tantalum mononitride (TaN) (No. 6); revTPSS; enthalpy of formation: -1.21 eV per atom; vs measured: TaN (phase not stated): formation enthalpy -58.2 kcal/mol, or -1.26 eV/atom (298 K)